DFT results

[transition-state theory on optB88-vdW//r2SCAN+rVV10 (no better than guessing on published processes)] bare Ru(0001) versus methylated amorphous SiO2 (a model of SiOCH), with 2.8 Si-CH3 and 1.4 OH per nm², initial uptake of bis(cyclopentadienyl)ruthenium after the inhibitor acetic acid (100 Pa; a layer with a one-molecule gap in each cell wherever it stays, which leaves SiOCH with none), precursor at 10 Pa (remark: r2SCAN+rVV10 missed its lab check on sticking probabilities; first steps on ideal surfaces, not a film's selectivity; one patch of a glass that a learned potential made; the slab may have a lower form; this approach missed its lab check on selectivity; uptake on Ru(0001) is rough; uptake on SiOCH may be too low): log10 of the uptake rate on Ru(0001) over that on SiOCH (150 °C) = -13.1, log10 of the uptake rate on Ru(0001) over that on SiOCH (250 °C) = -11.5, log10 of the uptake rate on Ru(0001) over that on SiOCH (350 °C) = -10.2